- a-Al$_2$O$_3$ (7.2 OH/nm²), N atom (bonded to H and 2 C, and to Al of the surface) of intact adsorbed HNMe2, surface coverage 0.90 nm⁻²: PBEsol ΔSCF on r2SCAN+rVV10 geometries (remark: one small patch, and a learned potential made the glass; the surface is metastable, as it has a lower form) N 1s core-level binding energy (CLBE, from the surface's pre-adsorption vacuum level, aligned to one measured peak) 405.92 eV
- NH$_2$/NH-terminated β-Si$_3$N$_4$(0001) with 6.0 NH$_2$ nm⁻² and 6.0 NH nm⁻², N atom (in C6H16HfN2; bonded to 2 C and Hf; one of 2 alike) of the adsorbed product of the step N-H* + N-Hf(NEtMe)3* → (N)2Hf(NEtMe)2* + HNEtMe (earlier: Hf(NEtMe)4 binds at N-H and loses NEtMe as HNEtMe), surface coverage 0.67 nm⁻²: PBEsol ΔSCF on r2SCAN+rVV10 geometries (remark: its lab check passed, but had no case like this; the product may have lower forms) N 1s core-level binding energy (CLBE, from the surface's pre-adsorption vacuum level, aligned to one measured peak) 401.65 eV, N 1s chemical shift referenced to the substrate's own N 1s line 1.10 eV
- bare Al(111) slab, N atom (in C2H6N; bonded to 2 C, and to Al of the surface) of the adsorbed product of the step SiMe3(NMe2) → SiMe3* + NMe2*, surface coverage 0.91 nm⁻²: RPBE ΔSCF on r2SCAN+rVV10 geometries (remark: its lab check passed, but had no case like this; the product may have lower forms) N 1s BE (vs. E$_F$, one-point calibration to experiment) 397.45 eV
- gaseous acetonitrile (MeCN), N atom (bonded to C), gas phase, single molecule: RPBE ΔSCF on r2SCAN+rVV10 geometries N 1s binding energy (referenced to the vacuum level, calibrated to one measured line) 405.21 eV, XPS chemical shift of N 1s vs. N bonded to 3 H in NH$_3$(g) -0.31 eV
- bare NiSi(010), in the setting Pnma, whose b is the shortest axis, N atom (bonded to H, C and N, and to Ni of the surface) of intact adsorbed benzotriazole, coverage 0.89 per nm²: r2SCAN ΔSCF on r2SCAN+rVV10 geometries (remark: its lab check passed, but had no case like this; the thin slab distorts; the surface is metastable, as it has a lower form) N 1s BE (vs. E$_F$, one-point calibration to experiment) 400.40 eV
- α-cristobalite SiO2(101) with 4.9 single silanols per nm², N atom (in C10H26HfN3; bonded to 2 C and Hf; one of 2 alike) of the adsorbed product of the step O-Hf(NEt2)3* → O-Hf(NHEt)(NEt2)2* + CH2=CH2 (earlier: Hf(NEt2)4 binds at O-H and loses NEt2 as HNEt2), coverage 0.61 per nm²: r2SCAN ΔSCF on r2SCAN+rVV10 geometries (remark: its lab check passed, but had no case like this; the product may have lower forms) N 1s core-level binding energy (CLBE, from the surface's pre-adsorption vacuum level, aligned to one measured peak) 402.65 eV
- sandwich of non-crystalline Al$_2$O$_3$ between TaN(001) slabs (oxygen content raised by 4.8 atoms per nm²), N atom (bonded to 1 Al at 1.83 Å and 4 Ta at 2.13 to 2.16 Å; bonded to the added Al; 1.5 Å into the electrode from the electrode's outer plane) at Al on Ta's site (0.3 Å outside the electrode's outer plane) in a stack: LAK ΔSCF on r2SCAN geometries (remark: atoms' shifts narrowly missed their lab check; one small model of the interface; the stack has a lower, rebuilt form) N 1s BE (vs. E$_F$, calibrated to one measured line) 397.09 eV, N 1s core-level shift relative to the mean binding energy inside the defect-free electrode -1.01 eV
- pristine ($\bar{1}$11) facet of m-ZrO$_2$, N atom (bonded to 2 C and Si, and to Zr of the surface) of intact adsorbed SiMe3(NMe2), surface coverage 0.75 nm⁻²: HSE06 ΔSCF on r2SCAN+rVV10 geometries (remark: its lab check passed, but had no case like this) N 1s core-level binding energy (CLBE, from the surface's pre-adsorption vacuum level, aligned to one measured peak) 404.29 eV
- bare (100) face of TiN, surface N atom (bonded to 5 Ti, and to Al of the adsorbate; 0.1 Å above the adsorbate-free surface's top heavy atom) beside intact adsorbed AlEt3, surface coverage 0.86 nm⁻²: r2SCAN ΔSCF on r2SCAN+rVV10 geometries (remark: its lab check passed, but had no case like this) N 1s BE (vs. E$_F$, one-point calibration to experiment) 397.18 eV, N 1s chemical shift referenced to the substrate's own N 1s line -0.04 eV, initial-state contribution to the N 1s core-level shift relative to the substrate peak -0.14 eV, final-state (screening) contribution to the N 1s binding energy shift from the substrate line 0.10 eV
- gaseous nitrogen (N2), N atom (bonded to N; one of 2 alike), gas phase, single molecule: RPBE ΔSCF on r2SCAN+rVV10 geometries N 1s binding energy (referenced to the vacuum level, calibrated to one measured line) 409.68 eV, XPS chemical shift of N 1s vs. N bonded to 3 H in NH$_3$(g) 4.16 eV
- bare GaN(10-10), N atom (in C2H6N; bonded to 2 C, and to Ga of the surface) of the adsorbed product of the step SiMe3(NMe2) → SiMe3* + NMe2*, coverage 1.01 per nm²: HSE06 ΔSCF on r2SCAN+rVV10 geometries (remark: its lab check passed, but had no case like this; the product may have lower forms) N 1s core-level binding energy (CLBE, from the surface's pre-adsorption vacuum level, aligned to one measured peak) 402.23 eV, N 1s chemical shift referenced to the substrate's own N 1s line 0.44 eV
- monoclinic HfO$_2$($\bar{1}$11) fluorinated to 18.3 F atoms/nm², N atom (bonded to 2 C and Hf; one of 2 alike) of intact adsorbed Hf(NMe2)4, surface coverage 0.76 nm⁻²: HSE06 ΔSCF on r2SCAN+rVV10 geometries (remark: its lab check passed, but had no case like this; the surface is metastable, as it has a lower form; a bond of the surface opens) N 1s core-level binding energy (CLBE, from the surface's pre-adsorption vacuum level, aligned to one measured peak) 404.82 eV
- gaseous (bis(trimethylsilyl)amido)diethylindium (InEt2(hmds)), N atom (bonded to 2 Si and In), gas phase, single molecule: PBEsol ΔSCF on r2SCAN+rVV10 geometries (remark: its lab check passed, but lacked some of these elements) N 1s binding energy (referenced to the vacuum level, calibrated to one measured line) 401.74 eV, XPS chemical shift of N 1s vs. N bonded to 3 H in NH$_3$(g) -3.78 eV
- bare W(110), N atom (in C8H23N4Zr; bonded to 2 C and Zr, and to 2 W of the surface) of reacted Zr(NMe2)4 (split into C8H23N4Zr (on W) and H (on W)), coverage 0.88 per nm²: PBEsol ΔSCF on r2SCAN+rVV10 geometries (remark: its lab check passed, but had no case like this; other products may be lower) N 1s BE (vs. E$_F$, one-point calibration to experiment) 399.28 eV
- bare (10$\bar{1}$0) face of AlN, surface N atom (bonded to 3 Al, and to Si of the adsorbate; 0.2 Å above the adsorbate-free surface's top heavy atom) beside reacted SiMe4 (split into C3H9Si (on Al and N) and CH3 (on Al)), surface coverage 1.08 nm⁻²: PBEsol ΔSCF on r2SCAN+rVV10 geometries (remark: its lab check passed, but had no case like this; other products may be lower) N 1s core-level binding energy (CLBE, from the surface's pre-adsorption vacuum level, aligned to one measured peak) 402.11 eV, N 1s chemical shift referenced to the substrate's own N 1s line 0.76 eV
- bare (110) face of RuAl, N atom (bonded to 2 C and Zr; N-C 1.43 Å, N-Zr 2.08 Å) of intact adsorbed Zr(NMe2)4, surface coverage 1.00 nm⁻²: r2SCAN ΔSCF on r2SCAN+rVV10 geometries (remark: its lab check passed, but had no case like this) N 1s BE (vs. E$_F$, one-point calibration to experiment) 398.03 eV
- bare Ru(0001) slab, N atom (in C10H24N3W; bonded to 2 C and W) of reacted W(NtBu)2(NMe2)2 (split into C10H24N3W (on Ru) and C2H6N (on Ru)), surface coverage 0.63 nm⁻²: RPBE ΔSCF on r2SCAN+rVV10 geometries (remark: its lab check passed, but had no case like this; other products may be lower) N 1s BE (vs. E$_F$, one-point calibration to experiment) 398.20 eV
- bare Ir(111), N atom (bonded to 2 C and Si; one of 3 alike) of intact adsorbed SiH(NMe2)3, coverage 0.98 per nm²: PBEsol ΔSCF on r2SCAN+rVV10 geometries (remark: its lab check passed, but had no case like this; at best metastable, as a reacted form is lower) N 1s BE (vs. E$_F$, one-point calibration to experiment) 398.86 eV
- gaseous (tert-butylimido)tris(dimethylamido)tantalum (Ta(NtBu)(NMe2)3), N atom (bonded to C and Ta), gas phase, single molecule: PBEsol ΔSCF on r2SCAN+rVV10 geometries (remark: its lab check passed, but lacked some of these elements) N 1s binding energy (referenced to the vacuum level, calibrated to one measured line) 401.91 eV, XPS chemical shift of N 1s vs. N bonded to 3 H in NH$_3$(g) -3.61 eV
- gaseous (dimethylamino)trimethylsilane (SiMe3(NMe2)), N atom (bonded to 2 C and Si), isolated molecule: HSE06 ΔSCF on r2SCAN+rVV10 geometries N 1s binding energy (referenced to the vacuum level, calibrated to one measured line) 403.76 eV, XPS chemical shift of N 1s vs. N bonded to 3 H in NH$_3$(g) -1.75 eV
- amorphous Al2O3 on amorphous InGaZnO4, added N atom (bonded to 1 H at 1.01 Å, 1 Al at 1.82 Å, 1 Ga at 1.98 Å and 1 In at 2.21 Å; 0.7 Å into the amorphous InGaZnO4 from the interface) at an O vacancy with added NH (charge 0; 1.2 Å into the amorphous InGaZnO4 from the interface) in a stack: HSE06 ΔSCF (remark: atoms' shifts narrowly missed their lab check; one small model of the interface) N 1s photoelectron binding energy E$_b$ (from the a-InGaZnO$_4$ valence-band top, scale anchored to one experimental line) 394.58 eV
- hydroxylated β-Ga2O3(010), with 5.8 terminal OH and 5.8 bridging OH per nm², N atom (in C6H18HfN3; bonded to 2 C and Hf, and to Ga of the surface) of the adsorbed product of the step O-H* + Hf(NMe2)4 → O-Hf(NMe2)3* + HNMe2, coverage 0.73 per nm²: r2SCAN ΔSCF on r2SCAN+rVV10 geometries (remark: its lab check passed, but had no case like this; the product may have lower forms) N 1s core-level binding energy (CLBE, from the surface's pre-adsorption vacuum level, aligned to one measured peak) 402.68 eV
- bare Si(100), with buckled dimers (p(2×2)), N atom (bonded to 3 H, and to Si of the surface) of intact adsorbed NH3, coverage 0.85 per nm²: r2SCAN ΔSCF on r2SCAN+rVV10 geometries N 1s core-level binding energy (CLBE, from the surface's pre-adsorption vacuum level, aligned to one measured peak) 406.90 eV
- anatase TiO$_2$(001) hydroxylated to 4.7 terminal OH groups/nm², N atom (in C8H25HfN4; bonded to 2 C and Hf; one of 2 alike) of reacted Hf(NMe2)4 (turned into C8H25HfN4 (with H from the slab, on O and Ti)), surface coverage 0.78 nm⁻²: r2SCAN ΔSCF on r2SCAN+rVV10 geometries (remark: its lab check passed, but had no case like this; the real surface's full reconstruction is left out; other products may be lower) N 1s core-level binding energy (CLBE, from the surface's pre-adsorption vacuum level, aligned to one measured peak) 402.97 eV